Crystal	Space group	System	Functional	Energy relative to the unstrained cell [meV/atom]	Mean in-plane stress, positive in tension [GPa]
stannite copper cadmium germanium selenide	I-42m	+0.75% (110) biaxial strain	DFT (PBEsol)	0.817	0.824